{"compound": "Ag₆Cu", "space_group": "R3̄m", "system": "(112̄0) facet, 4.3-Å-thick slab", "method": "WC", "remark": "doubtful", "mean density of states in a window of roughly ±0.2 eV centred on EF [states/eV per atom]": 0.404}
{"compound": "Hf₃Si₂", "space_group": "P4/mbm", "system": "(101) facet, 6.4-Å-thick slab", "method": "DFT (r2SCAN)", "mean density of states in a window of roughly ±0.2 eV centred on EF [states/eV per atom]": 0.806}
{"compound": "TiTaSn", "system": "(001) film, approx. thickness 7 Å, Pb instead of the outermost Sn", "method": "HISS", "mean density of states in a window of roughly ±0.2 eV centred on EF [states/eV per atom]": 0.501}
{"compound": "Ti₃Nb₂", "space_group": "I4/mmm", "method": "OFR2", "mean density of states in a window of roughly ±0.2 eV centred on EF [states/eV per atom]": 1.713}